Ag$_3$SbO$_4$ [P4$_1$22]
functional: r²SCAN
calculated bandgap energy: 0.2 eV

NiK$_2$O$_3$ [Pnma]
functional: r²SCAN+U
calculated bandgap energy: 1.8 eV

ordered CsGa$_{0.5}$Al$_{0.5}$Te$_2$ [I$\bar{4}$2m]
functional: r²SCAN+rVV10
calculated bandgap energy: 1.6 eV

B$_{14}$As$_3$P$_{11}$ [R3m]
functional: HSE06 with spin-orbit coupling
calculated bandgap energy: 1.2 eV